Compound	Space group	Case	Theory	Formation energy [eV/atom]	lab value
Nb2FeCo	C2/m	-	r2SCAN	-0.05	-
Sn₂NbTe₆	Pm, #6	-	r²SCAN+rVV10	-0.30	-
Hf₂V₅Ni₃	P2₁/m, #11	-	r2SCAN	-0.23	-
ordered In₀.₅Al₁.₅O₃	R32, #155	-	r2SCAN	-2.84	-
ScIn5S4	Pm	-	r²SCAN+rVV10	-0.86	-
Ag₂CoGe₂Te₅	Pca2₁, #29	-	r²SCAN+rVV10	-0.06	-
NbCr4Al7	P4/mmm	-	r2SCAN	-0.21	-
Ba₂P	I4/mmm, #139	-	r²SCAN+rVV10	-1.04	-
MnRuO₃(SO₄)	Cmc2₁, #36	-	r²SCAN+U+rVV10	-1.34	-
Sr₂ZnI₆	C2/m, #12	-	r2SCAN	-1.52	-
FeTe	I-4m2, #119	-	r2SCAN	0.05	-
CoMoF₅	P-1, #2	-	r²SCAN+U	-2.50	-
LiSbO₃	Pnna, #52	-	r2SCAN	-1.85	-
LaThC	P3m1	-	r²SCAN+rVV10	-0.24	-
V₄Fe₃Si	Fmm2, #42	NM calculation	r2SCAN	0.10	-
Mg2NbN3	Amm2	-	r2SCAN	-0.88	-
Mg₂InSbN₄	Pmn2₁, #31	-	r²SCANh	-0.44	-
HfFeZn₂	R-3m, #166	-	r2SCAN	-0.07	-
HgGe₂Bi₂	P-1, #2	-	r²SCAN+rVV10	0.04	-
CeCoInCl6	Pnn2	-	r²SCAN+U	-1.68	-
LaZnO2	Amm2	-	r2SCAN	-2.64	-
TaV₄B₄	I4/mmm, #139	-	r2SCAN	-0.68	-
Y2CoSe2F4	P-1	-	r²SCAN+rVV10	-3.10	-
FeMoO4	P-1	-	r²SCAN+U	-1.82	FeMoO4 (phase not stated): formation enthalpy = -1075 kJ/mol (298 K)